Calculated properties

CoNi3Pd4 [C2/m] by r2SCAN => ⟨V_Bader⟩(Co) 10.7 Å^3, ⟨V_Bader⟩(Ni) 11.0 Å^3, ⟨V_Bader⟩(Pd) 15.2 Å^3
La2CuZnAs2O2 [P-4m2] by r2SCAN => ⟨V_Bader⟩(La) 19.7 Å^3, ⟨V_Bader⟩(Cu) 14.6 Å^3, ⟨V_Bader⟩(Zn) 13.9 Å^3, ⟨V_Bader⟩(As) 27.2 Å^3, ⟨V_Bader⟩(O) 13.2 Å^3
Zr3ZnAl3Ge2 [P-62m] by r2SCAN => ⟨V_Bader⟩(Zr) 15.7 Å^3, ⟨V_Bader⟩(Zn) 21.9 Å^3, ⟨V_Bader⟩(Al) 11.6 Å^3, ⟨V_Bader⟩(Ge) 26.2 Å^3
Tl2URu3O12 [P1] by r2SCAN => ⟨V_Bader⟩(Tl) 30.2 Å^3, ⟨V_Bader⟩(U) 14.4 Å^3, ⟨V_Bader⟩(Ru) 9.7 Å^3, ⟨V_Bader⟩(O) 13.8 Å^3
Mg2CoN2 [C2/m] by r2SCAN => ⟨V_Bader⟩(Mg) 5.3 Å^3, ⟨V_Bader⟩(Co) 15.9 Å^3, ⟨V_Bader⟩(N) 16.2 Å^3
Ni6RhPt [P4/mmm] by r2SCAN => ⟨V_Bader⟩(Ni) 10.4 Å^3, ⟨V_Bader⟩(Rh) 14.5 Å^3, ⟨V_Bader⟩(Pt) 16.6 Å^3
C7H13N3O5 [P21] by r²SCAN+rVV10 => ⟨V_Bader⟩(C) 6.4 Å^3, ⟨V_Bader⟩(H) 5.0 Å^3, ⟨V_Bader⟩(O) 14.0 Å^3, ⟨V_Bader⟩(N) 14.6 Å^3
C10H12F6NO2P [P-1] by r²SCAN+rVV10 => ⟨V_Bader⟩(C) 9.8 Å^3, ⟨V_Bader⟩(H) 4.7 Å^3, ⟨V_Bader⟩(P) 2.1 Å^3, ⟨V_Bader⟩(O) 17.8 Å^3, ⟨V_Bader⟩(N) 10.6 Å^3, ⟨V_Bader⟩(F) 14.3 Å^3
NaSrBiSe3 [P21/m] by r²SCAN+rVV10 => ⟨V_Bader⟩(Na) 9.9 Å^3, ⟨V_Bader⟩(Sr) 19.2 Å^3, ⟨V_Bader⟩(Bi) 24.3 Å^3, ⟨V_Bader⟩(Se) 38.2 Å^3
Sc4CoCu2Al [R-3m] by r2SCAN => ⟨V_Bader⟩(Sc) 11.7 Å^3, ⟨V_Bader⟩(Co) 23.6 Å^3, ⟨V_Bader⟩(Cu) 21.8 Å^3, ⟨V_Bader⟩(Al) 24.0 Å^3
LaMg2Pd2Sn2 [R-3m] by r2SCAN => ⟨V_Bader⟩(La) 24.6 Å^3, ⟨V_Bader⟩(Mg) 6.4 Å^3, ⟨V_Bader⟩(Pd) 27.1 Å^3, ⟨V_Bader⟩(Sn) 31.2 Å^3
La3GaO [P4/mmm] by r2SCAN => ⟨V_Bader⟩(La) 26.5 Å^3, ⟨V_Bader⟩(Ga) 29.2 Å^3, ⟨V_Bader⟩(O) 13.2 Å^3
Ti5Au6Al [Immm] by r2SCAN => ⟨V_Bader⟩(Ti) 11.0 Å^3, ⟨V_Bader⟩(Au) 23.7 Å^3, ⟨V_Bader⟩(Al) 5.8 Å^3
C18H10O4 [P-1] by r²SCAN+rVV10 => ⟨V_Bader⟩(C) 9.9 Å^3, ⟨V_Bader⟩(H) 6.4 Å^3, ⟨V_Bader⟩(O) 16.5 Å^3
Ni4GeP [Pnma] by r2SCAN => ⟨V_Bader⟩(Ni) 10.6 Å^3, ⟨V_Bader⟩(Ge) 13.7 Å^3, ⟨V_Bader⟩(P) 12.3 Å^3
Sm5Ga3 [P4/ncc] by r2SCAN => ⟨V_Bader⟩(Sm) 24.3 Å^3, ⟨V_Bader⟩(Ga) 32.0 Å^3
Cs2MoS4 [Pnma] by r²SCAN+rVV10 => ⟨V_Bader⟩(Cs) 37.2 Å^3, ⟨V_Bader⟩(Mo) 14.5 Å^3, ⟨V_Bader⟩(S) 35.0 Å^3
Hf3CuO [Cmcm] by r2SCAN => ⟨V_Bader⟩(Hf) 16.1 Å^3, ⟨V_Bader⟩(Cu) 20.2 Å^3, ⟨V_Bader⟩(O) 10.2 Å^3
barium monoferrite (BaFe2S4) [I4/m] by r2SCAN => ⟨V_Bader⟩(Ba) 28.1 Å^3, ⟨V_Bader⟩(Fe) 11.1 Å^3, ⟨V_Bader⟩(S) 27.6 Å^3
ZnSbO2Br [P21/m] by r²SCAN+rVV10 => ⟨V_Bader⟩(Zn) 11.1 Å^3, ⟨V_Bader⟩(Sb) 19.4 Å^3, ⟨V_Bader⟩(O) 13.5 Å^3, ⟨V_Bader⟩(Br) 35.7 Å^3
Ca2Pt3Cu [P63/mmc] by r2SCAN => ⟨V_Bader⟩(Ca) 12.8 Å^3, ⟨V_Bader⟩(Pt) 23.0 Å^3, ⟨V_Bader⟩(Cu) 13.9 Å^3
Mg5CdO6 [C2/m] by r2SCAN => ⟨V_Bader⟩(Mg) 4.6 Å^3, ⟨V_Bader⟩(Cd) 12.8 Å^3, ⟨V_Bader⟩(O) 14.0 Å^3
YMoGe3 [P63/mmc] by r2SCAN => ⟨V_Bader⟩(Y) 15.8 Å^3, ⟨V_Bader⟩(Mo) 16.4 Å^3, ⟨V_Bader⟩(Ge) 20.8 Å^3
Ba3Sr4Ca [Immm] by r2SCAN => ⟨V_Bader⟩(Ba) 53.0 Å^3, ⟨V_Bader⟩(Sr) 62.3 Å^3, ⟨V_Bader⟩(Ca) 67.8 Å^3